Calculated properties

[r2SCAN+rVV10] a-SiO₂ terminated by OH at an areal density of 4.1 nm⁻², band of the Si-H stretch of SiH bonded to Cl and two O (one mode per cell) at the reacting site after the step O-SiHCl2* + H2O → O-SiHCl(OH)* + HCl (earlier: SiHCl3 binds at O-H and loses Cl as HCl), simulation cell of 1.5 nm² (remark: one small patch, and a learned potential made the glass; the product may have lower forms): average length of the bonds undergoing the stretching vibration = 1.463 Å, longitudinal Cartesian force constant between the bonded atoms = 18.4 eV/Å²